HSE06 ΔSCF on r²SCAN+rVV10 geometries predicts that a C atom (in CH3; bonded to 3 H, and to Si of the surface) of reacted Pt(MeCp)Me3 (split into C9H15Pt (on N and Si) and H (on N)) on clean β-Si3N4(0001) surface (surface coverage 0.67 nm⁻²) (remark: not checked against measurements; the surface is metastable, as it has a lower form; other products may be lower) has a core-level C 1s binding-energy shift (relative to C bonded to 3 H and Pt in gaseous Pt(MeCp)Me3) of 0.75 eV.
PBEsol ΔSCF on r²SCAN+rVV10 geometries predicts that a C atom (in C4HF6; bonded to 2 C and F) of reacted hexafluorobutadiene (turned into C4HF6 (with H from the slab, on Hf and O)) on hydroxylated m-HfO2(001) at a bridging OH coverage of 7.6 nm⁻² (surface coverage 0.95 nm⁻²) (remark: not checked against measurements; other products may be lower) has a C 1s binding energy shift with respect to C bonded to 2 C and F in the free C4F6 molecule of -1.01 eV.